Calculated properties

| Compound | Space group | Case | Theory | V/N [Å³/atom] |
|---|---|---|---|---|
| MgZnO2 | P3m1 | P3m1 order with 17% unlike pairs | GGA-PBE | 12.3 |
| LiCrAsI | P3m1 | - | PBEsol+U | 21.6 |